PrBO3 [Pnma] (temperature: 1600) was studied in PET-OMat corrected by r2SCAN, where its thermal expansion anisotropy (α_max − α_min along the cell axes) from 300 K to 1600 K in MD with a DFT-corrected potential equals 17.6 ppm/°C.